Formula & Space group & Method & Remark & Formation energy [eV/atom] \\
\hline
tetragonal AsIn₃P₂ & I-4m2, no. 119 & AM05 & - & -0.2 \\
monoclinic B₂MoV & Cm, no. 8 & GAM & doubtful: it includes the strain energy of another functional's geometry & -0.9 \\